Computed values

orthorhombic InFeF₅ (Immm, #71); r²SCAN+U; electron mass (along a) 0.48 m_e; electron mass (along b) 0.51 m_e; electron mass (along c) 0.57 m_e
monoclinic NbInCaO₅ (C2/c, #15); r²SCAN; electron mass (along b) 0.51 m_e; electron mass (normal to the bc plane) 0.53 m_e; electron mass (along c) 1.1 m_e
monoclinic C₉H₂₄Ga₂N₂ (P2/c, #13); r²SCAN+rVV10; electron mass (along b) 0.67 m_e; electron mass (at 16° from a) 0.69 m_e; electron mass (at 16° from the normal to the ab plane) 0.83 m_e
CsCdZnCl5 (C2/c); r²SCAN+rVV10; electron mass (along c) 0.43 m_e; electron mass (along b) 0.46 m_e; electron mass (normal to the bc plane) 0.54 m_e
monoclinic UKCs₂Se₄ (P2/m, #10); r²SCAN+rVV10; electron mass (along b) 2.9 m_e; electron mass (at 2° from [101]) 26 m_e
trigonal CrNaCs₂Br₆ (P3̄m1, #164); r²SCAN+U+rVV10; electron mass (in the ab plane) 2.1 m_e
monoclinic MoIn₂NaF₈ (C2/m, #12); r²SCAN+U; electron mass (normal to the ab plane) 0.41 m_e; electron mass (along a) 3.6 m_e; electron mass (along b) 5.2 m_e
Cs2RbLaF6 (P21/c); r²SCAN; electron mass (at 4° from the normal to the ab plane) 0.50 m_e; electron mass (along b) 0.51 m_e; electron mass (at 4° from a) 0.52 m_e
Fe3O4 (Imma); r²SCAN+U; electron mass (along b) 1.1 m_e; electron mass (along a) 3.0 m_e; electron mass (along c) 7.7 m_e
K3Ce3PaS8 (R-3m); r²SCAN+rVV10; electron mass (in the ab plane) 14 m_e; electron mass (along c) 6.2 m_e
triclinic NbTi₃AlCa₅Si₅O₂₅ (P1̄, #2); r²SCAN; electron mass (along b) 0.84 m_e; electron mass (at 3° from the normal to the bc plane) 8.8 m_e
KZn4As3 (R-3m); r²SCAN; electron mass (in the ab plane) 0.089 m_e; electron mass (along c) 1.1 m_e
rhombohedral Na₈Si₇O₁₈ (R3̄m, #166); r²SCAN; electron mass (in the ab plane) 0.47 m_e; electron mass (along c) 0.48 m_e
monoclinic CeCa₂KBr₈ (P2/m, #10); r²SCAN+U; electron mass (at 3° from [10−1]) 30 m_e
orthorhombic bismuth arsenate (Cmcm, #63); r²SCAN; electron mass (along b) 0.54 m_e; electron mass (along a) 0.62 m_e; electron mass (along c) 3.2 m_e
triclinic C₁₀H₁₄N₂O₅ (P1, #1); r²SCAN+rVV10; electron mass (at 28° from [111]) 11 m_e; electron mass (at 13° from [1−1−1]) 13 m_e